Calculations on the gas-phase dissociative ionization e⁻ + GaH2(OEt) → GaH2 + OEt⁺ (rearranged) + 2 e⁻ with r2SCAN-D4//ωB97X-D3(BJ) (remark: not checked against measurements) yield a thermochemical threshold Eth(0 K) of 10.22 eV.
Calculations on the EI fragmentation ReO(NH₂) + e⁻ → [NH₂]⁺ + ReO + 2e⁻ (gas phase) with PBE0-D3(BJ)//ωB97X-D3(BJ) (remark: not checked against measurements; a ground state's spin is unsure; lacks the spin-orbit correction) yield a thermochemical threshold Eth(0 K) of 15.34 eV.
With CCSD(T)//ωB97X-D3(BJ), we obtain for the gas-phase dissociative electron attachment e⁻ + BH2Et → BH2 + C2H5⁻ (remark: not checked against measurements) a thermochemical threshold Eth(0 K) of 4.55 eV.
Calculations on the gas-phase dissociative ionization e⁻ + BMe2(AsH3) → BMe(AsH3)⁺ + CH3 + 2 e⁻ with r2SCAN-D4//ωB97X-D3(BJ) (remark: not checked against measurements; the neutral has a lower form) yield a thermochemical threshold Eth(0 K) of 9.98 eV.
With CCSD(T)//ωB97X-D3(BJ), we obtain for the reaction MnO₃Cl(g) + e⁻ → MnO₂Cl⁺(g) + O⁻(g) + e⁻ (remark: not checked against measurements; some of this molecule's thresholds have a large triples correction) a thermochemical threshold Eth(0 K) of 13.66 eV.
Calculations on the gas-phase dissociative ionization e⁻ + HfCl2(OMe)2 → HfCl(OMe)2 + Cl⁺ + 2 e⁻ with PBE0-D3(BJ)//ωB97X-D3(BJ) (remark: not checked against measurements) yield a thermochemical threshold Eth(0 K) of 18.25 eV.
Calculations on the gas-phase ion-pair formation e⁻ + TiCpMe3 → TiCpMe2⁺ + CH3⁻ + e⁻ with PBE0-D3(BJ)//ωB97X-D3(BJ) (remark: not checked against measurements) yield a thermochemical threshold Eth(0 K) of 8.98 eV.
With r2SCAN-D4//ωB97X-D3(BJ), we obtain for the gas-phase dissociative electron attachment e⁻ + GaMe2Cl → GaMe2 + Cl⁻ (remark: not checked against measurements) a thermochemical threshold Eth(0 K) of 1.12 eV.
Calculations on the gas-phase dissociative ionization e⁻ + GeMe3(CH2tBu) → GeMe2(CH2tBu) + CH3⁺ + 2 e⁻ with r2SCAN-D4//ωB97X-D3(BJ) (remark: not checked against measurements) yield a thermochemical threshold Eth(0 K) of 13.25 eV.
Calculations on the ionizing electron–W(CO)₃(N₂) collision in the gas phase that yields the W(CO)₃ cation, a neutral N₂ fragment and 2 free electrons with B2GP-PLYP-D3(BJ)//ωB97X-D3(BJ) (remark: not checked against measurements) yield a thermochemical threshold Eth(0 K) of 9.33 eV.
Calculations on the gas-phase dissociative ionization e⁻ + SnCl4 → SnCl3 + Cl⁺ + 2 e⁻ with CCSD(T)//ωB97X-D3(BJ) (remark: not checked against measurements) yield a thermochemical threshold Eth(0 K) of 16.49 eV.
Calculations on the gas-phase electron-impact dissociative ionization e + MnO₃ → MnO₂⁺ + O + 2e with ωB97M-V//ωB97X-D3(BJ) (remark: not checked against measurements; unsure, as CCSD(T) disagrees; the double hybrid and the other functionals disagree; a ground state's spin is unsure) yield a thermochemical threshold Eth(0 K) of 13.77 eV.
Calculations on the gas-phase dissociative ionization e⁻ + GaF2Cl → GaF2 + Cl⁺ + 2 e⁻ with B2GP-PLYP-D3(BJ)//ωB97X-D3(BJ) (remark: not checked against measurements) yield a thermochemical threshold Eth(0 K) of 16.98 eV.
Calculations on the gas-phase dissociative ionization e⁻ + BH2(CO) → BH2 + CO⁺ + 2 e⁻ with B2GP-PLYP-D3(BJ)//ωB97X-D3(BJ) (remark: not checked against measurements) yield a thermochemical threshold Eth(0 K) of 16.23 eV.
Calculations on the gas-phase electron-impact dissociative ionization SF₅Cl + e⁻ → Cl⁺ + SF₅ + 2e⁻ with ωB97M-V//ωB97X-D3(BJ) (remark: not checked against measurements) yield a thermochemical threshold Eth(0 K) of 15.49 eV.
With CCSD(T)//ωB97X-D3(BJ), we obtain for the gas-phase electron-impact dissociative ionization SOBr₂ + e⁻ → O⁺ + SBr₂ + 2e⁻ (remark: not checked against measurements) a thermochemical threshold Eth(0 K) of 17.63 eV.
Calculations on the EI fragmentation AlCl₃(C₂H₄) + e⁻ → [C₂H₄]⁺ + AlCl₃ + 2e⁻ (gas phase) with r2SCAN-D4//ωB97X-D3(BJ) (remark: not checked against measurements) yield a thermochemical threshold Eth(0 K) of 10.75 eV.
Calculations on the gas-phase dissociative electron attachment e⁻ + InMe(tBu) → InMe + tBu⁻ with r2SCAN-D4//ωB97X-D3(BJ) (remark: not checked against measurements) yield a thermochemical threshold Eth(0 K) of 0.83 eV.
With PBE0-D3(BJ)//ωB97X-D3(BJ), we obtain for the gas-phase dissociative electron attachment e⁻ + ZnH(SMe) → Zn(SMe) + H⁻ (remark: not checked against measurements) a thermochemical threshold Eth(0 K) of 2.57 eV.
With B2GP-PLYP-D3(BJ)//ωB97X-D3(BJ), we obtain for the EI fragmentation GaCl₃(NH₃) + e⁻ → [NH₃]⁺ + GaCl₃ + 2e⁻ (gas phase) (remark: not checked against measurements) a thermochemical threshold Eth(0 K) of 11.38 eV.
With ωB97M-V//ωB97X-D3(BJ), we obtain for the dissociative attachment of a free electron to SiF₂ClBr (gas phase, products SiF₂Cl⁻ and Br) (remark: not checked against measurements) a thermochemical threshold Eth(0 K) of 1.38 eV.
With CCSD(T)//ωB97X-D3(BJ), we obtain for the gas-phase ion-pair process e⁻ + RuO₂(OH) → RuO₂⁺ + OH⁻ + e⁻ (remark: not checked against measurements; some of this molecule's thresholds have a large triples correction) a thermochemical threshold Eth(0 K) of 11.35 eV.
Calculations on the gas-phase electron-impact dissociative ionization SCl₃ + e⁻ → Cl⁺ + SCl₂ + 2e⁻ with ωB97M-V//ωB97X-D3(BJ) (remark: not checked against measurements) yield a thermochemical threshold Eth(0 K) of 13.65 eV.
With B2GP-PLYP-D3(BJ)//ωB97X-D3(BJ), we obtain for the gas-phase dissociative ionization e⁻ + Hdmap → (CH3)2NCH2C(CH3)OH⁺ (rearranged) + H + 2 e⁻ (parent molecule: 1-dimethylamino-2-propanol) (remark: this method's mean absolute error is over its lab check's limit) a thermochemical threshold Eth(0 K) of 8.62 eV.
With PBE0-D3(BJ)//ωB97X-D3(BJ), we obtain for the gas-phase electron-impact dissociative ionization Al(SiH₃)Cl₂ + e⁻ → Cl⁺ + Al(SiH₃)Cl + 2e⁻ (remark: not checked against measurements) a thermochemical threshold Eth(0 K) of 17.84 eV.
Calculations on the gas-phase dissociative electron attachment e⁻ + PdCl2 → PdCl + Cl⁻ with PBE0-D3(BJ)//ωB97X-D3(BJ) (remark: not checked against measurements) yield a thermochemical threshold Eth(0 K) of -1.15 eV.
Calculations on the dissociative attachment of a free electron to GaHI (gas phase, products GaH⁻ and I) with r2SCAN-D4//ωB97X-D3(BJ) (remark: not checked against measurements) yield a thermochemical threshold Eth(0 K) of 1.69 eV.
Calculations on the gas-phase dissociative ionization e⁻ + ZnHPh → ZnPh + H⁺ + 2 e⁻ with B2GP-PLYP-D3(BJ)//ωB97X-D3(BJ) (remark: not checked against measurements) yield a thermochemical threshold Eth(0 K) of 16.85 eV.
Calculations on the gas-phase ion-pair formation e⁻ + CH2CN → CN⁻ + CH2⁺ + e⁻ (parent molecule: cyanomethyl radical) with r2SCAN-D4//ωB97X-D3(BJ) (remark: not checked against measurements) yield a thermochemical threshold Eth(0 K) of 12.73 eV.
With PBE0-D3(BJ)//ωB97X-D3(BJ), we obtain for the gas-phase dissociative ionization e⁻ + GaH2(OH) → GaH2 + OH⁺ + 2 e⁻ (remark: not checked against measurements) a thermochemical threshold Eth(0 K) of 17.39 eV.
Calculations on the gas-phase ion-pair formation e⁻ + SnMe3(dmp) → SnMe2(dmp)⁺ + CH3⁻ + e⁻ (dmp: 3-dimethylaminopropyl) with r2SCAN-D4//ωB97X-D3(BJ) (remark: not checked against measurements) yield a thermochemical threshold Eth(0 K) of 7.29 eV.
Calculations on the gas-phase electron-impact dissociative ionization ReF₅ + e⁻ → F⁺ + ReF₄ + 2e⁻ with CCSD(T)//ωB97X-D3(BJ) (remark: not checked against measurements) yield a thermochemical threshold Eth(0 K) of 21.30 eV.